Computed values

formula	symmetry	case	method	remark	result
the gas-phase oxidative addition Rh(CH2CHCH2)(CO) + N2H4 → Rh(CH2CHCH2)(NH2)2(CO)	-	-	ωB97X-D3(BJ)	a species has a lower, rearranged form	N-N distance (broken bond, in the product) 2.70 Å; N-N Mayer bond order (broken bond, in the product) 0.02; Rh-N distance (shorter new bond in the product) 1.90 Å; Rh-N Mayer bond order (shorter new bond in the product) 0.97; Rh-N distance (longer new bond in the product) 2.04 Å; Rh-N Mayer bond order (longer new bond in the product) 0.77
3C-SiC	-	nickel dopant on a silicon site, 3C polytype, charge +1, spin 1/2, about C3v symmetry, nucleus: Si with 4 C at 1.87 to 1.91 Å, 3.08 Å from the atom with the most spin, mean of 6 alike	HSE06	-	net spin on the atom (in its Voronoi cell) 0.000 electrons; net d spin on the atom (in its PAW sphere) -0.001 electrons
amorphous InGa3Zn2O8 with an amorphous Al2O3 overlayer	-	Al atom (bonded to 4 O at 1.74 to 1.81 Å; 2.2 Å from the defect's centre; 0.2 Å into the amorphous InGa3Zn2O8 from the interface) at an O vacancy (charge +2; 0.2 Å into the amorphous InGa3Zn2O8 from the interface) in a stack	PBEsol ΔSCF on HSE06 geometries	atoms' shifts narrowly missed their lab check; one small model of the interface; includes a wider rearrangement of the stack; the frozen core made Al's shifts 12% off in test molecules; includes this model's interface dipole	core-level Al 2p binding-energy shift (relative to the mean line inside the amorphous Al2O3 without the defect) 0.22 eV; initial-state part of the Al 2p shift (relative to the mean line inside the amorphous Al2O3 without the defect) 0.38 eV; final-state (screening) part of the Al 2p shift (relative to the mean line inside the amorphous Al2O3 without the defect) -0.16 eV
ferroelectric Pca2_1 HfO2(001) film sandwiched between Mo(110) electrodes under short-circuit conditions	-	8 cation planes thick, bcc Mo strained to fit the film, abrupt single-domain model, polarization counted from cubic fluorite, with 1/2 N added for each outermost cation at its top interface, polarized away from the top interface	TASK on r2SCAN+rVV10 geometries	not checked against measurements	out-of-plane electric field in the film (negative if it opposes the polarization) 2.4 MV/cm
α-AlF3(01-12) at its sixfold site	-	reaction Al* + 3 F* + 2 Hacac(g) → Al vacancy + AlF(acac)2(g) + 2 HF(g) at a top Al atom (originally bonded to 6 F), 1.92 nm² cell	rev-vdW-DF2//r2SCAN+rVV10	r2SCAN+rVV10 missed its lab check on which materials etch	overall reaction energy per atom removed 3.95 eV
gaseous NF2Br	-	name: bromodifluoroamine	G0W0@ωB97X-D3(BJ)//ωB97X-D3(BJ)	not checked against measurements	binding energy of occupied level 9 (counted from the highest, with levels of like energy grouped) 20.2 eV; binding energy of occupied level 10 (counted from the highest, with levels of like energy grouped) 24.6 eV; binding energy of occupied level 11 (counted from the highest, with levels of like energy grouped) 27.8 eV; binding energy of occupied level 12 (counted from the highest, with levels of like energy grouped) 38.4 eV; binding energy of occupied level 13 (counted from the highest, with levels of like energy grouped) 40.8 eV
S impurity at the (21-31) twin boundary of hcp Ru	-	solute concentration at the boundary of 1 atom/0.93 nm²	RPBE	only its sign in r2SCAN was checked against measurements	Rice-Wang change in the work of separation per solute atom (negative if embrittling) (solute at its most stable site on either fracture surface) -2.60 eV
wurtzite GaN	P63mc	Ge on Ga's site next to interstitial F, charge +1, spin 1/2, about C1 symmetry, nucleus: Ge with 4 N at 1.89 to 1.91 Å, part of the defect, 4.11 Å from the atom with the most spin	HSE06	this charge is never the stable one; the isotropic part lacks core polarization	isotropic ⁷³Ge hyperfine coupling a 0.18 MHz; axial ⁷³Ge hyperfine coupling b (A∥ = a + 2b) -0.06 MHz
HfZrO4	#7	defect pair of a lanthanum dopant on a zirconium site and a lanthanum dopant on a zirconium site, polar orthorhombic phase, Hf and Zr in alternate (001) planes, charge -1, spin 1/2, about C1 symmetry, nucleus: Hf with 7 O at 1.98 to 2.30 Å, 3.97 Å from the atom with the most spin	DD-PBE0 on HSE06 geometries	this charge is never the stable one	net spin on the atom (in its Voronoi cell) 0.007 electrons
CH3CH2OH* → CH3CHOH* + H* on Ir(111) precovered with 2.9 CH2CHCH2/nm²	-	periodic surface cell of 1.03 square nanometres	rev-vdW-DF2	this method missed its lab check on clean surfaces' barriers; any barrier to entering the layer is left out	energy of the transition state relative to the gas-phase reactant 0.27 eV
unfunctionalized TiN(100)	-	ordered monolayer of the phosphonic acid C7H9O3P (R-PO(OH)2 → RPO3H* + ½ H2, R = benzyl), packing density 4.48 molecules/nm², 2 per supercell	BEEF-vdW on rev-vdW-DF2 geometries	not checked against measurements	reaction energy per molecule (from the uncoated surface and the gas, negative if favourable) -2.74 eV; work function of the uncoated surface 3.14 eV
Co substituting for Ti at the coincidence interface of C54 TiSi2(001) with Ti-terminated TiN(111)	-	area per solute 1.38 nm², commensurate at 7:19 surface cells, twist angle of 4.2°, in-plane strains of -3.1% and -3.6% in TiN, lattice axes labelled a < b < c	RPBE	the same calculation in r2SCAN missed its lab check; an idealized interface, with no sites tried inside the TiN; the host has moments that may be an artifact; the interface was relaxed in a higher electronic state; the fracture surfaces are metastable; the conductor would break within itself first	Rice-Wang change in the work of separation per solute atom (negative if embrittling) (solute on the TiSi2 fracture surface) -0.17 eV
interstitial H near the interface of amorphous Al2O3 on ZnO(11-20)	-	2.3 Å into the ZnO from interface 1, bonded to 1 O at charge +1, bonded to 2 Zn at charge -1	HISS	one site in one model; shallow levels aren't counted	stable charge across the gap of ZnO 1 e
Zn4SeS3	P-43m	interstitial Al, an ordered alloy, with the pure elements as reservoirs	rev-vdW-DF2 with HSE06 band edges	a lower state may be missing; the guest may have taken a host atom's site; not checked against measurements	formation energy with Fermi level in mid gap 2.49 eV; most stable charge with Fermi level in mid gap 1 e
gas-phase reaction of Mo(CH2CHCHCH2)2 with Si2H6 giving the oxidative-addition product Mo(CH2CHCHCH2)2(SiH3)2	-	-	ωB97X-D3(BJ)	a species has a lower, rearranged form; the bond is only partly broken in the product	Si-Si distance (broken bond, in the product) 2.80 Å; Si-Si Mayer bond order (broken bond, in the product) 0.26; Mo-Si distance (shorter new bond in the product) 2.32 Å; Mo-Si Mayer bond order (shorter new bond in the product) 0.94; Mo-Si distance (longer new bond in the product) 2.49 Å; Mo-Si Mayer bond order (longer new bond in the product) 0.77
AlSb	F-43m	in shear on (111) along [1-10], other stresses relaxed	r2SCAN	not checked against measurements	engineering shear strain at the peak stress 31.5 %
a CuInP2S6-type monolayer of CuYP2S6	-	uniform polarization reversal at fixed lattice	LDA	not checked against measurements	switching barrier 109.69 meV per 10-atom cell
C	Fd-3m	Tc on C's site, charge -1, atom: C with 3 C at 1.50 Å and 1 Tc at 1.82 Å, 1.8 Å from the defect	PBEsol ΔSCF on r2SCAN geometries	such values missed their lab check; one k-point can split like atoms by about 0.3 eV	core-level C 1s binding-energy shift (relative to the perfect crystal) -2.67 eV
acid dissociation [Cu(C3H4N2)2(H2O)4]²⁺ ⇌ [Cu(C3H4N2)2(OH)(H2O)2]⁺ + H2O + H⁺ in water	-	ligand, in any protonation state: pyrazole	ωB97M-V/SMD//B3LYP-D4 with no outer waters and a literature proton hydration energy	this method missed its lab check; the method's mean absolute error on like measurements is 4.1 log units	pKa at 25 °C 4.1; standard Gibbs energy of reaction at 25 °C 23.4 kJ/mol
HfO2	#29	defect pair of an oxygen self-interstitial and an oxygen self-interstitial, charge -1, spin 1/2, about C1 symmetry, nucleus: Hf with 7 O at 2.05 to 2.24 Å, 2.05 Å from the atom with the most spin	DD-PBE0 on HSE06 geometries	this charge is never the stable one; the electron may be partly the host's own	net spin on the atom (in its Voronoi cell) -0.008 electrons
diffusion of magnesium along the Σ5 (210)[001] symmetrical tilt grain boundary in body-centered cubic molybdenum	-	-	RPBE	the same calculation in r2SCAN missed its lab check	migration barrier of the Mg interstitial or interstitialcy (along [001]) 0.83 eV
an O vacancy with added NH near the interface of orthorhombic HfO2(100) on amorphous SiO2	-	0.3 Å into the orthorhombic HfO2 from interface 1	HSE06	one site in one model; shallow levels aren't counted; the passivant doesn't stay bonded at the defect; includes a wider rearrangement of the stack; a more oxidized form may be more stable; its depth differs with its charge	stable charge with the Fermi level at the VBM of orthorhombic HfO2 4 e; stable charge with the Fermi level at the CBM of orthorhombic HfO2 0.00 e
TiSi2	Cmcm	C49 structure, axes a < c < b, in tension along [010], other stresses relaxed	r2SCAN	-	strain energy (at 15% tensile strain) 129.6 meV/atom; strain energy (at 17.5% tensile strain) 169.1 meV/atom; strain energy (at 20% tensile strain) 211.6 meV/atom; strain energy (at 22.5% tensile strain) 256.5 meV/atom; strain energy (at 23.8% tensile strain) 279.9 meV/atom; strain energy (at 25% tensile strain) 302.0 meV/atom
the gas-phase dissociation TeMe(NEt2) → Te(NEt2) + CH3	-	-	PBE0-D3(BJ)//ωB97X-D3(BJ)	not checked against measurements	bond dissociation energy at 0 K 2.01 eV